DFT results

crystal & symmetry & method & result \\
\hline
Ba$_{3}$TeSe$_{2}$ & Immm, No. 71 & r²SCAN+rVV10 & Pugh's ductility index (B/G) 1.73; v$_{l}$ 3.63 km/s; shear-wave speed c$_{s}$ 2.07 km/s; average sound velocity 2.30 km/s; Debye temperature (Θ$_{D}$) 203 K; minimum lattice thermal conductivity 0.38 W/m·K \\
ordered Ba$_{0.2}$Sr$_{0.8}$S & Immm, No. 71 & r²SCAN+SOC & split-off energy Δ$_{so}$ 0.12 eV; spin splitting of the valence band 0.00 meV; k-linear spin-splitting coefficient of the valence band 0.00 eV Å; conduction-band spin splitting Δ$_{c}$ 0.00 meV; coefficient α of the linear-in-k spin splitting in the conduction band 0.00 eV Å \\